## ordered In0.8Ga0.2As(100) surface (I-4), d_slab = 9.5 Å
r²SCAN results
ionisation energy: 4.78 eV

## O4WZn2(001) surface (C2/c), d_slab = 8.7 Å
PBEsol results
remark: doubtful: the cells may differ in a second way, such as a distortion that only some of them made, so their differences needn't come from the stated change
ionisation energy: 5.22 eV

## CrH6Sc2(111) surface (Fm-3m), d_slab = 11.2 Å
HLE16 results
ionisation energy: 3.83 eV

## BaCaSi(100) surface (Pnma), d_slab = 16.9 Å
HSE06 results
ionisation energy: 3.79 eV

## PbSe2(100) surface (I4/mcm), d_slab = 9.6 Å
r²SCAN results
ionisation energy: 4.73 eV

## Mg2ZnSSe2 (Cmc21), (100) surface, 18.5 Å film
LDA results
ionisation energy: 6.18 eV

## ordered CdS0.6Se0.2Te0.2(010) surface (Imm2), d_slab = 4.3 Å
HSE06 results
ionisation energy: 5.74 eV

## AsBr6KLi2(11-20) surface (R-3), d_slab = 13.4 Å
r²SCAN results
ionisation energy: 6.95 eV

## ordered In0.2Ga0.8Sb(100) surface (I-4), d_slab = 14.7 Å
HSE06 results
ionisation energy: 4.97 eV

## Al2AsGaSb2(100) surface (I-4m2), d_slab = 4.2 Å
HISS results
ionisation energy: 5.64 eV

## CuF3, neutral Cu vacancy in a sheet, 32-atom cell
rMS-RPBEl results
ionisation energy: 9.59 eV

## N3Sr2Ta(001) surface (C2/c), d_slab = 6.2 Å
HSE06 results
ionisation energy: 4.32 eV

## MoN2Zn(11-20) surface (P6_3mc), d_slab = 4.3 Å
r2SCAN+SOC results
ionisation energy: 4.76 eV

## K2Ti2O5 (C2/m), (010) surface, 3.8 Å film
HSE06 results
ionisation energy: 5.63 eV

## KNaSe2Zn(001) surface (C2/c), d_slab = 5.4 Å
HSE12s results
ionisation energy: 5.18 eV

## AuC2Cs(110) surface (P4/mmm), d_slab = 10.0 Å
r²SCAN results
ionisation energy: 4.54 eV